LiIn [Pm3̄m], (110) surface plane, 18.9 Å film | r2SCAN+D4 | electronic density of states near the Fermi level (within about 0.2 eV) 0.311 states/eV per atom
C15 NbCr2 [Fd-3m], neutral Nb-on-Cr antisite, 24-atom cell, Cr-rich | GGA-PBE | formation energy E_f 0.61 eV
Hg$_{3}$Zn$_{3}$S$_{5}$Se [P3m1, #156], boron at the zinc position (site 3 of 3), 1 in 9 | GGA-PBEsol | lattice parameter a 3.951 angstrom | cell parameter along the c axis 19.89 angstrom | average distance from the impurity site to the 4 nearest atoms 1.991 angstrom | atomic volume change ΔΩ/Ω0 -1.501 %
CdI2, sheet | GGA-PBE | IP 6.41 eV
W₂TeSSe₂ [Pm] | r2SCAN+rVV10 | volume per atom 21.3 Å^3/atom
wurtzite InAs | r²SCAN | lattice parameter a 4.311 angstrom | cell parameter along the c axis 7.083 angstrom | calculated density 5.526 g/cc | mean nearest-neighbor separation 2.643 angstrom | shortest nearest-neighbor distance 2.643 angstrom [measured: a = 4.274 Å (wurtzite); InAs (F-43m): density = 5.5 g/cm³ (solid at its melting point)]
ZrSSe [P3m1], sheet, 3 layers | HSE06@PBE (remark: doubtful: differences from other cells or methods may come from unequal k-meshes, smearings or other settings) | IP 6.24 eV
ZnTe, (110) surface plane, 10.9 Å film | GGA-PBE | surface formation energy 0.25 J/m^2 [measured: surface energy = 0.56 J/m² ((110) face, fracture energy, fracture experiments)]
CuIn₂PS₂ [I4̄m2], (100) surface plane, 4.0 Å film | GGA-PBE | CBM depth below vacuum 4.16 eV
In₃AlAs₃Sb [R3m], neutral Sb_As defect (site 3 of 3), 32-atom cell, from the pure elements | PBE+D4 (remark: doubtful: it includes the strain energy of another functional's geometry) | formation energy E_f 0.31 eV
δ-TiH₂, (110) surface plane, 13.9 Å film | AM05 (remark: doubtful: it includes the strain energy of another functional's geometry) | surface formation energy 1.87 J/m^2
Rb₂SbCl₆ [Fm3̄m], (111) surface plane, 17.5 Å film | optB88-vdW | electronic density of states near the Fermi level (within about 0.2 eV) 0.398 states/eV per atom